Calculated properties

According to rVV10, MoGeO$_2$ [C2/m, monoclinic] (lattice fixed to that of MoSnO$_2$) has a net magnetic moment of 0.00 μB per atom.
According to TASK, MnSiO3 [Pmma] (remark: not the ground state) has a net magnetic moment of 1.00 μB per atom.
According to WC, the Mn-Fe-Al compound Mn$_2$FeAl [P4/mmm, tetragonal] has a net magnetic moment of 1.32 μB per atom.
According to GGA-PBEsol, K$_2$RuClBr$_5$ [I4mm, tetragonal] has a net magnetic moment of 0.22 μB per atom.